Simulation summary

We ran DFT-r2SCAN on a hafnium monovacancy (V_Hf) in polar orthorhombic HfO2 (Pca2_1) (net spin 1 μB at charge -1 and 0 μB at charge -2) (remark: such barriers missed their lab check, and real ones can be far lower) and found that its classical capture barrier from the configuration-coordinate curves (electron capture at charge -1) is 1.12 eV, its Marcus capture barrier (electron capture at charge -1) is 1.47 eV and its Marcus capture barrier (hole capture at charge -2) is 0.00 eV.

When one impact of a neutral 25 eV H atom on clean (111)-oriented copper surface (incident along the normal, aimed at a point 0.1 Å from the highest Cu atom, on a line that passes 0.10 Å from Cu at the top and 1.36 Å from Cu 2.1 Å below the top, slab at 0 K) is calculated with r2SCAN molecular dynamics (remark: not checked against measurements; the pseudopotentials make the closest collision's repulsion too high; one trajectory, not a mean; leaves out the loss to the electrons, which may be larger), the kinetic energy of the reflected H is 23.61 eV, the share of its energy that the reflected H keeps is 94.4 %, the exit angle of the reflected H (from the normal) is 23 degrees and the scattering angle of the reflected H (from its incident direction) is 157 degrees.

We ran HSE06 on r2SCAN geometries on an O atom (bonded to 2 In and 1 Ga at 1.83 to 2.14 Å) in a-InGaZnO4 obtained at a quenching rate of 3 K ps⁻¹ (defect-free, quenched sample 2) (remark: such values missed their lab check; a learned potential made the glass) and found that its quadrupole coupling C_Q of ¹⁷O is 5.89 MHz.

We ran DFT-HSE06 on a regular Ge-Ge bond near the interface of GeO2 on Ge(001) (1.1 Å into the Ge from interface 1, total charge +1, reaction: Ge-H-Ge → Ge-Ge + H on a nearby anion) (remark: one path at one site in one model; the products have a lower arrangement; not checked against measurements) and found that its reaction energy (final less initial state) is -0.40 eV.

We ran TASK on an O vacancy near the interface of monoclinic HfO2(001) on amorphous SiO2 (1.5 Å into the monoclinic HfO2 from interface 1) (remark: one site in one model; one charge is only metastable; the same calculation in HSE06 missed its lab check) and found that its transition level above valence band of monoclinic HfO2 (-1/-2) is 5.74 eV.

We ran r2SCAN+rVV10 on the reaction CoCp(CO)2 → Co(C5H5)(CO)* + CO (CoCp(CO)2 = dicarbonyl(cyclopentadienyl)cobalt) at a full inhibitor layer of bis(dimethylamino)dimethylsilane (bound by SiMe2(NMe2)2 + H* → SiC4H12N* + C2H7N; 0.7 per nm²) on methylated amorphous SiO2 (a model of SiOCH), with 2.8 Si-CH3 and 1.4 OH per nm² (1.45 nm² cell) (remark: one patch of a glass that a learned potential made; the slab may have a lower form) and found that its reacting Co-O distance at the transition state is 2.20 Å and its reacting Co-C distance at the transition state is 2.53 Å.

When a Hf atom (in Cl3Hf; bonded to 3 Cl, and to 2 O of the surface) of the adsorbed product of the step HfCl4 → HfCl3* + Cl* on ZrO2(-111) (monoclinic, clean surface) (coverage 0.75 per nm²) is calculated with PBEsol ΔSCF on r2SCAN+rVV10 geometries (remark: its lab check passed, but had no case like this; its calibration, in a metal, may not carry over; the product may have lower forms; less sure for a transition metal in a compound), the core-level Hf 4f7/2 binding energy (from the vacuum level of the adsorbate-free surface, calibrated to one measured line) is 21.74 eV.

We ran DFT-PBEsol on polar orthorhombic (Pca21) ZrO2 with Y on 6.25% of the cation sites and Nb on 6.25% of the cation sites ((001) film at 0% biaxial strain, one quasi-random Zr28Y2Nb2O64 cell) (remark: not checked against measurements) and found that its lattice constant a is 5.262 Å, its lattice constant b is 5.059 Å and its lattice constant c is 5.079 Å.